First-principles data

CsAgZnTiS4 [P2, monoclinic] by HSEsol => static dielectric constant κ 6.2
Sr2BC3O5N3 [R3, rhombohedral] by hybrid DFT (HSE06) => static dielectric constant κ 9.1
Mg3TaON3 [R3m, rhombohedral] by DFT (r2SCAN) => static dielectric constant κ 38.7
Ta2VO6 [P42/mnm, tetragonal] by HSEsol => static dielectric constant κ 25.9
Sb2SiO5 [Cmc21] by r²SCANh => static dielectric constant κ 18.4
boron oxyfluoride [Pca21, orthorhombic] by DFT (r2SCAN) => static dielectric constant κ 3.9
ZnBe2N2 [R-3m, rhombohedral] by DFT (r2SCAN) => static dielectric constant κ 11.5
wurtzite LiF [P63mc] by DFT (r2SCAN) => static dielectric constant κ 4.2 [experiment: LiF (phase not stated): static permittivity = 8.9 (single crystal, 293 to 298 K, at 1 kHz)]
beta-metaboric acid by DFT (r2SCAN) => static dielectric constant κ 4.2 [experiment: static permittivity = 4.21 (II, ceramic, microwave frequency, cold sintered, 94.5% dense)]
La2ScAlO6 [P21/c] by DFT (r2SCAN) => static dielectric constant κ 27.5
Cu2AlO3 [Pmmn] by r²SCAN+U+rVV10, with HSE06's ε∞ => static dielectric constant κ 13.7
double perovskite La2NiTiO6 by r²SCAN+U, with HSE06's ε∞ => static dielectric constant κ 128.0